DFT results

At the r²SCAN+U level, Li2 O2 V1 (P-3m1) shows a bulk modulus B0 of 123 GPa. At the r²SCAN+rVV10 level, LiIn3GaP3TeS (Imm2) shows a bulk modulus B0 of 54 GPa. According to r²SCAN+U, Cs3 Mo1 O4 (P-1) has a bulk modulus B0 of 33 GPa. According to r²SCAN+rVV10, Cs2 S1 Te2 (Pnma) has a bulk modulus B0 of 15 GPa. At the r²SCAN level, C1 Hf1 P1 Ta1 (R3m) shows a bulk modulus B0 of 223 GPa. According to PBEsol, Ac1 Mg2 Si2 (P4/mmm) has a bulk modulus B0 of 67 GPa. According to r²SCAN, Zn2TiGeN4 (I-4) has a bulk modulus B0 of 179 GPa. According to r²SCAN+rVV10, potassium tritelluride (Pnma) has a bulk modulus B0 of 18 GPa. According to r²SCAN, Ba3 Lu4 O9 (R3) has a bulk modulus B0 of 120 GPa. According to r²SCAN, Au2 In1 Te4 Tl1 (I222) has a bulk modulus B0 of 16 GPa. According to r²SCAN+rVV10, GaSe2 (P21/c) has a bulk modulus B0 of 21 GPa. At the r²SCAN level, In8 Pb2 Tl1 (I4/mmm) shows a bulk modulus B0 of 40 GPa. According to r²SCAN, Sn1 Ti1 (P6₃/mmc) has a bulk modulus B0 of 87 GPa. At the r²SCAN+rVV10 level, ordered Cs₀.₅K₀.₅I (P4/mmm) shows a bulk modulus B0 of 15 GPa. At the r²SCAN level, Li1 Mn1 N2 (I-42d) shows a bulk modulus B0 of 98 GPa. According to r²SCAN, P1 Sn1 Te3 (R-3) has a bulk modulus B0 of 14 GPa.